Calculated properties

compound	symmetry	theory	B0 [GPa]
InGaAl3P5	R3m	GFN1-xTB (tight binding)	70